{"formula": "hexagonal chromium disilicide", "case": "(0001)-oriented surface, 12.6 Å film", "xc": "HSE", "remark": "doubtful", "electron affinity [eV]": 3.68}
{"formula": "alpha-cristobalite-like CO2", "sg": "P41212", "case": "(001) surface, 9.9 Å film", "xc": "r²SCAN", "electron affinity [eV]": 3.18}
{"formula": "monoclinic In3 N6 Sc2 Y1", "sg": "C2/m, no. 12", "case": "(1 0 0)-oriented surface, 7.0 Å film", "xc": "GGA-PBE", "electron affinity [eV]": 3.07}
{"formula": "rhombohedral ordered Sc₀.₅In₀.₅N", "sg": "R-3m, no. 166", "case": "(11-20)-oriented surface, 9.9 Å film", "xc": "GGA-PBE", "electron affinity [eV]": 3.85}
{"formula": "ceria (CeO2)", "sg": "Fm-3m", "case": "(111) surface, 12.5 Å film", "xc": "GGA-PBE", "electron affinity [eV]": 4.49, "lab value": "CeO2 (Fm-3m): electron affinity = 4 eV (from conduction band minimum versus vacuum)"}
{"formula": "monoclinic Pt1 Se4 Sn1", "sg": "C2/m, no. 12", "case": "freestanding sheet, 1 layer", "xc": "PBE+D3(BJ)", "electron affinity [eV]": 4.61}
{"formula": "orthorhombic Al1 As3 Ga2", "sg": "Cmc2₁, no. 36", "case": "(0 1 0)-oriented surface, 10.4 Å film", "xc": "DFT-LDA", "electron affinity [eV]": 4.10}
{"formula": "trigonal Mo1 S1 Se1", "sg": "P-3m1, no. 164", "case": "freestanding sheet, 3 layers", "xc": "SCAN", "remark": "doubtful", "electron affinity [eV]": 3.93}
{"formula": "monoclinic yttrium orthotantalate (YTaO₄)", "sg": "P2₁, no. 4", "case": "(1 0 0)-oriented surface, 10.3 Å film", "xc": "GGA-PBE", "electron affinity [eV]": 3.63}
{"formula": "B6C3SeS2", "case": "sheet", "xc": "vdW-DF2", "remark": "doubtful", "electron affinity [eV]": 3.36}
{"formula": "vacancy-ordered double perovskite rubidium hexabromostannate(IV)", "case": "(1 1 1)-oriented surface, 18.4 Å film", "xc": "HSE06@PBE", "electron affinity [eV]": 4.67}
{"formula": "rhombohedral I6 Pb1 Sn1", "sg": "R3, no. 146", "case": "freestanding sheet, 2 layers", "xc": "r²SCAN", "electron affinity [eV]": 5.32}